LaAuS₂ (P2₁/m) was studied in DFT (r2SCAN), where its m_e* equals 0.55 m_e.

FrAg₃S₂ (P-3m1) was studied in DFT-PBEsol (remark: doubtful), where its m_e* equals 0.44 m_e.